Computed values

BaNi2P2 in I4/mmm (at 3 GPa) was studied in DFT (PBEsol), where its lowest zone-centre optic mode frequency (negative when imaginary) equals 110.8 1/cm.
Within rVV10, Sn2PtS3Se3 in Cm (+1% biaxial strain in the (001) plane) is found to have a lowest zone-centre optic mode frequency (negative when imaginary) of 52.87 1/cm.